Calculated properties

| Compound | Space group | Theory | Result |
|---|---|---|---|
| tetragonal Sn₂La₄N | #139 | r2SCAN | La 5d orbital occupancy per atom 1.8; centroid of the occupied La 5d PDOS (E_F = 0) -2.12 eV; La 4f orbital occupancy per atom 0.2; centroid of the occupied La 4f PDOS (E_F = 0) -1.81 eV; Sn 5s orbital occupancy per atom 1.4; centroid of the occupied Sn 5s PDOS (E_F = 0) -7.05 eV |
| orthorhombic FePrSb₃ | #57 | r2SCAN | Pr 5d orbital occupancy per atom 2.3; centroid of the occupied Pr 5d PDOS (E_F = 0) -2.62 eV; Fe 3d orbital occupancy per atom 6.8; centroid of the occupied Fe 3d PDOS (E_F = 0) -2.66 eV; Sb 5s orbital occupancy per atom 1.7; centroid of the occupied Sb 5s PDOS (E_F = 0) -9.45 eV |
| ScH2Br | R-3m | r2SCAN+rVV10 | Sc 3d orbital occupancy per atom 1.8; band center ε_3d − E_VBM of occupied Sc states -4.58 eV; H 1s orbital occupancy per atom 1.2; band center ε_1s − E_VBM of occupied H states -5.40 eV; Br 4p orbital occupancy per atom 5.3; band center ε_4p − E_VBM of occupied Br states -4.60 eV |
| hexagonal AuCuPdMg₃Y₃ | #174 | r2SCAN | Y 4d orbital occupancy per atom 2.3; centroid of the occupied Y 4d PDOS (E_F = 0) -1.87 eV; Pd 4d orbital occupancy per atom 9.4; centroid of the occupied Pd 4d PDOS (E_F = 0) -3.45 eV; Cu 3d orbital occupancy per atom 9.8; centroid of the occupied Cu 3d PDOS (E_F = 0) -3.14 eV |
| tetragonal Rh₅La₂As₂ | #123 | r2SCAN | As 4s orbital occupancy per atom 1.5; centroid of the occupied As 4s PDOS (E_F = 0) -12.35 eV; As 4p orbital occupancy per atom 3.4; centroid of the occupied As 4p PDOS (E_F = 0) -4.70 eV |
| La5Sn3C | P63/mcm | r2SCAN | La 5d orbital occupancy per atom 1.9; La 4f orbital occupancy per atom 0.2; centroid of the occupied La 4f PDOS (E_F = 0) -1.02 eV; Sn 5s orbital occupancy per atom 1.4; centroid of the occupied Sn 5s PDOS (E_F = 0) -6.70 eV; Sn 5p orbital occupancy per atom 3.0 |
| monoclinic Ga₄Ba₃Ge₄ | #12 | r2SCAN | Ge 4s orbital occupancy per atom 1.4; centroid of the occupied Ge 4s PDOS (E_F = 0) -8.71 eV; Ge 4p orbital occupancy per atom 3.1; centroid of the occupied Ge 4p PDOS (E_F = 0) -3.02 eV |
| rhombohedral Ga₂Cr₃V₃ | #155 | r2SCAN | V 3d orbital occupancy per atom 3.9; centroid of the occupied V 3d PDOS (E_F = 0) -1.79 eV; Cr 3d orbital occupancy per atom 5.1; centroid of the occupied Cr 3d PDOS (E_F = 0) -2.01 eV; Ga 4s orbital occupancy per atom 1.2; centroid of the occupied Ga 4s PDOS (E_F = 0) -7.41 eV |
| triclinic Na₂CuSe₂O₈ | #2 | r2SCAN+U | Cu 3d orbital occupancy per atom 9.2; band center ε_3d − E_VBM of occupied Cu states -3.17 eV; Se 4p orbital occupancy per atom 1.4; band center ε_4p − E_VBM of occupied Se states -5.46 eV; O 2p orbital occupancy per atom 4.9; band center ε_2p − E_VBM of occupied O states -2.42 eV |
| monoclinic UInCsTe₃ | #11 | r2SCAN+rVV10 | Cs 5p orbital occupancy per atom 6.0; centroid of the occupied Cs 5p PDOS (E_F = 0) -9.35 eV; In 5s orbital occupancy per atom 1.3; centroid of the occupied In 5s PDOS (E_F = 0) -4.83 eV; In 5p orbital occupancy per atom 1.7; U 6d orbital occupancy per atom 2.3 |
| orthorhombic AlInSr₂S₅ | #36 | r2SCAN | In 5s orbital occupancy per atom 0.9; band center ε_5s − E_VBM of occupied In states -5.58 eV; In 5p orbital occupancy per atom 1.6; Al 3p orbital occupancy per atom 1.6; S 3p orbital occupancy per atom 5.0; band center ε_3p − E_VBM of occupied S states -1.62 eV |
| monoclinic In₂Zn₃Pd₄ | #12 | r2SCAN | Pd 4d orbital occupancy per atom 9.5; centroid of the occupied Pd 4d PDOS (E_F = 0) -3.34 eV; Zn 3d orbital occupancy per atom 10; centroid of the occupied Zn 3d PDOS (E_F = 0) -7.68 eV; In 5s orbital occupancy per atom 1.3; centroid of the occupied In 5s PDOS (E_F = 0) -6.49 eV |